First-principles data

TASK on r2SCAN geometries run on InSb (space group F-43m) doped with 4.5×10²⁰ cm⁻³ Sc occupying 3.12% of the In sublattice, without spin-orbit coupling, r2SCAN+rVV10 cell size and shape kept as before doping, periodically spaced neutral dopants (remark: the same calculation in HSE06 missed its lab check) finished: calculated doping-induced band gap change between the host-like band edges = 0.180 eV
r2SCAN on r2SCAN+rVV10 geometries run on 2H-WSe2 (P63/mmc) substitutionally doped with molybdenum to 6.7×10²⁰ cm⁻³ (4.17% of the tungsten sites), periodically doped bulk layered solid, neutral dopants, cell held at the pristine r2SCAN+rVV10 size and shape, no spin-orbit interaction (remark: the same calculation in HSE06 missed its lab check) finished: calculated doping-induced band gap change between the host-like band edges = -0.006 eV